Simulation summary

According to r2SCAN+SOC, p-type carriers in MgCdSeS (space group P3m1) has a highest power factor normalised by the relaxation time at room temperature of 5.3 ×10¹⁰ W/(m K² s), a highest power factor normalised by the relaxation time at 600 K of 18 ×10¹⁰ W/(m K² s) and a highest power factor normalised by the relaxation time at 900 K of 33 ×10¹⁰ W/(m K² s). At the r2SCAN+SOC level, mobile electrons in C8H6Br2HgN4 (space group P2_1/c) shows a highest power factor normalised by the relaxation time at room temperature of 7.5 ×10¹⁰ W/(m K² s), a highest power factor normalised by the relaxation time at 600 K of 9.2 ×10¹⁰ W/(m K² s) and a highest power factor normalised by the relaxation time at 900 K of 9.4 ×10¹⁰ W/(m K² s). According to HSE06+SOC, holes in Ag2CdSiTe2Se2 (space group Fmm2) has a largest ratio of power factor to scattering time at room temperature with a thermopower of at least 100 μV/K in magnitude of 15 ×10¹⁰ W/(m K² s). At the r2SCAN+SOC level, electrons in Sr2RhTaO6 (space group I4/m) shows a largest ratio of power factor to scattering time at room temperature with a thermopower of at least 100 μV/K in magnitude of 15 ×10¹⁰ W/(m K² s). According to r2SCAN+SOC, electrons in Ag3VS4 (space group Pmn21) (remark: The undoped crystal's own electrons and holes change the coefficient by 10 μV/K or more up to 10¹⁸ per cm³ at 600 K and up to 10¹⁹ at 900 K, and the second set's often at heavier doping and lower temperature too. Those values, of which some even have their sign reversed, hang on the gap, and on giving electrons and holes the same relaxation time. r2SCAN usually makes a gap too narrow. HSE06 gives these bands a gap of 1.38 eV) has a highest power factor normalised by the relaxation time at room temperature of 17 ×10¹⁰ W/(m K² s), a highest power factor normalised by the relaxation time at 600 K of 23 ×10¹⁰ W/(m K² s) and a highest power factor normalised by the relaxation time at 900 K of 24 ×10¹⁰ W/(m K² s). At the r2SCAN+SOC level, mobile electrons in bismuth oxysulphide (space group Pnnm) (remark: The undoped crystal's own electrons and holes change the coefficient by 10 μV/K or more up to 10¹⁸ per cm³ at 900 K, and the second set's often at heavier doping and lower temperature too. Those values hang on the gap, and on giving electrons and holes the same relaxation time. r2SCAN usually makes a gap too narrow. HSE06 gives these bands a gap of 1.25 eV) shows a highest power factor normalised by the relaxation time at room temperature of 3.5 ×10¹⁰ W/(m K² s), a highest power factor normalised by the relaxation time at 600 K of 11 ×10¹⁰ W/(m K² s) and a highest power factor normalised by the relaxation time at 900 K of 23 ×10¹⁰ W/(m K² s). At the r2SCAN+SOC level, mobile electrons in Cu2AlBSe4 (space group I-4) shows a largest ratio of power factor to scattering time at room temperature with a thermopower of at least 100 μV/K in magnitude of 9.0 ×10¹⁰ W/(m K² s). According to HSE06 hybrid DFT, electrons in Sm2O2(CN2) (space group P-3m1) has a highest power factor normalised by the relaxation time at room temperature of 10 ×10¹⁰ W/(m K² s), a highest power factor normalised by the relaxation time at 600 K of 27 ×10¹⁰ W/(m K² s) and a highest power factor normalised by the relaxation time at 900 K of 41 ×10¹⁰ W/(m K² s). At the HSE06+SOC level, mobile electrons in AgInGeS4 (space group I-4) shows a highest power factor normalised by the relaxation time at room temperature of 2.1 ×10¹⁰ W/(m K² s), a highest power factor normalised by the relaxation time at 600 K of 5.6 ×10¹⁰ W/(m K² s) and a highest power factor normalised by the relaxation time at 900 K of 9.8 ×10¹⁰ W/(m K² s). At the HSE06+SOC level, mobile electrons in thorianite (thorium oxide) shows a highest power factor normalised by the relaxation time at room temperature of 95 ×10¹⁰ W/(m K² s), a highest power factor normalised by the relaxation time at 600 K of 140 ×10¹⁰ W/(m K² s) and a highest power factor normalised by the relaxation time at 900 K of 160 ×10¹⁰ W/(m K² s). At the HSE06+SOC level, electrons in CuAuAl2Te4 (space group I-4) shows a largest ratio of power factor to scattering time at room temperature with a thermopower of at least 100 μV/K in magnitude of 1.4 ×10¹⁰ W/(m K² s). At the HSE06+SOC level, p-type carriers in La3NbO7 (space group Cmcm) shows a highest power factor normalised by the relaxation time at room temperature of 7.8 ×10¹⁰ W/(m K² s), a highest power factor normalised by the relaxation time at 600 K of 16 ×10¹⁰ W/(m K² s) and a highest power factor normalised by the relaxation time at 900 K of 20 ×10¹⁰ W/(m K² s). At the HSE06+SOC level, mobile electrons in InSb2S4Cl (space group C2/m) shows a highest power factor normalised by the relaxation time at room temperature of 11 ×10¹⁰ W/(m K² s), a highest power factor normalised by the relaxation time at 600 K of 18 ×10¹⁰ W/(m K² s) and a highest power factor normalised by the relaxation time at 900 K of 22 ×10¹⁰ W/(m K² s). According to HSE06+SOC, p-type carriers in rubidium tetraperoxoniobate (space group I-42m) (remark: The holes are so heavy that they may hop rather than move in bands, which the calculation assumes) has a highest power factor normalised by the relaxation time at room temperature of 8.9 ×10¹⁰ W/(m K² s), a highest power factor normalised by the relaxation time at 600 K of 8.5 ×10¹⁰ W/(m K² s) and a highest power factor normalised by the relaxation time at 900 K of 7.1 ×10¹⁰ W/(m K² s). At the r2SCAN+SOC level, p-type carriers in La3Ga3Al2SnO14 (space group P321) shows a highest power factor normalised by the relaxation time at room temperature of 12 ×10¹⁰ W/(m K² s), a highest power factor normalised by the relaxation time at 600 K of 14 ×10¹⁰ W/(m K² s) and a highest power factor normalised by the relaxation time at 900 K of 13 ×10¹⁰ W/(m K² s). According to HSE06+SOC, electrons in BaCaMgP2 (space group Cmc21) has a highest power factor normalised by the relaxation time at room temperature of 4.3 ×10¹⁰ W/(m K² s), a highest power factor normalised by the relaxation time at 600 K of 14 ×10¹⁰ W/(m K² s) and a highest power factor normalised by the relaxation time at 900 K of 29 ×10¹⁰ W/(m K² s). According to r2SCAN+SOC, mobile electrons in clinopyroxene calcium magnesium disilicate has a highest power factor normalised by the relaxation time at room temperature of 2.8 ×10¹⁰ W/(m K² s), a highest power factor normalised by the relaxation time at 600 K of 7.8 ×10¹⁰ W/(m K² s) and a highest power factor normalised by the relaxation time at 900 K of 14 ×10¹⁰ W/(m K² s). At the HSE06+SOC level, electrons in LiSrAl3N4 (space group P-1) shows a highest power factor normalised by the relaxation time at room temperature of 8.8 ×10¹⁰ W/(m K² s), a highest power factor normalised by the relaxation time at 600 K of 26 ×10¹⁰ W/(m K² s) and a highest power factor normalised by the relaxation time at 900 K of 41 ×10¹⁰ W/(m K² s). At the r2SCAN+SOC level, mobile electrons in Ba2SrBN3 (space group P4/mmm) (remark: The undoped crystal's own electrons and holes change the coefficient by 10 μV/K or more up to 10¹⁸ per cm³ at 900 K, and the second set's often at heavier doping and lower temperature too. Those values hang on the gap, and on giving electrons and holes the same relaxation time. r2SCAN usually makes a gap too narrow. HSE06 gives these bands a gap of 1.80 eV) shows a highest power factor normalised by the relaxation time at room temperature of 8.9 ×10¹⁰ W/(m K² s), a highest power factor normalised by the relaxation time at 600 K of 28 ×10¹⁰ W/(m K² s) and a highest power factor normalised by the relaxation time at 900 K of 54 ×10¹⁰ W/(m K² s). At the r2SCAN+SOC level, mobile electrons in Ag2GeP2 (space group I-42d) (remark: The undoped crystal's own electrons and holes change the coefficient by 10 μV/K or more up to 10¹⁹ per cm³ at 300 K, up to 10¹⁹ at 600 K and up to 10²⁰ at 900 K, and the second set's often at heavier doping and lower temperature too. Those values hang on the overlap, and on giving electrons and holes the same relaxation time. r2SCAN can close a real gap. HSE06 gives these bands a gap of 0.19 eV) shows a highest power factor normalised by the relaxation time at room temperature of 2.2 ×10¹⁰ W/(m K² s), a highest power factor normalised by the relaxation time at 600 K of 5.9 ×10¹⁰ W/(m K² s) and a highest power factor normalised by the relaxation time at 900 K of 15 ×10¹⁰ W/(m K² s). At the r2SCAN+SOC level, mobile electrons in BTON (space group P4/mmm) (remark: The undoped crystal's own electrons and holes change the coefficient by 10 μV/K or more up to 10¹⁹ per cm³ at 900 K, and the second set's often at heavier doping and lower temperature too. Those values hang on the gap, and on giving electrons and holes the same relaxation time. r2SCAN usually makes a gap too narrow. HSE06 gives these bands a gap of 1.43 eV) shows a highest power factor normalised by the relaxation time at room temperature of 9.7 ×10¹⁰ W/(m K² s), a highest power factor normalised by the relaxation time at 600 K of 35 ×10¹⁰ W/(m K² s) and a highest power factor normalised by the relaxation time at 900 K of 67 ×10¹⁰ W/(m K² s). At the r2SCAN+SOC level, p-type carriers in SrCaZnAsP (space group Cmc2_1) (remark: The undoped crystal's own electrons and holes change the coefficient by 10 μV/K or more up to 10¹⁸ per cm³ at 900 K, and the second set's often at heavier doping and lower temperature too. Those values hang on the gap, and on giving electrons and holes the same relaxation time. r2SCAN usually makes a gap too narrow. HSE06 gives these bands a gap of 1.39 eV) shows a largest ratio of power factor to scattering time at 600 K with a thermopower of at least 100 μV/K in magnitude of 17 ×10¹⁰ W/(m K² s). At the r2SCAN+SOC level, mobile electrons in pyrostilpnite silver orthothioantimonite shows a highest power factor normalised by the relaxation time at room temperature of 16 ×10¹⁰ W/(m K² s), a highest power factor normalised by the relaxation time at 600 K of 34 ×10¹⁰ W/(m K² s) and a highest power factor normalised by the relaxation time at 900 K of 41 ×10¹⁰ W/(m K² s). According to HSE06+SOC, mobile electrons in Hg2CdTe3 (space group Cc) has a largest ratio of power factor to scattering time at 600 K with a thermopower of at least 100 μV/K in magnitude of 1.7 ×10¹⁰ W/(m K² s) and a largest ratio of power factor to scattering time at 900 K with a thermopower of at least 100 μV/K in magnitude of 3.3 ×10¹⁰ W/(m K² s).